PBEsol predicts that cubic CsNaMnF₆ [F4̄3m] has a maximum local spin moment of 2.696 μ_B. PET-OMat-S (machine-learned potential) predicts that hexagonal TiCrB [P6̄2m] has a V/N of 11.0 Å³/atom. r²SCAN gives cubic Laves phase LaAl₂ an incompressibility of 71 GPa. Measurements on it find a bulk modulus of 69 GPa. PBE gives tetragonal B₂S₂Te [I4₁md] (under 1.5 GPa) a lowest zone-centre optic mode frequency (negative when imaginary) of 93.20 cm-1, a relative permittivity ε_r (electronic contribution, averaged over directions) of 8.491 and a direction-averaged n(0) of 2.914.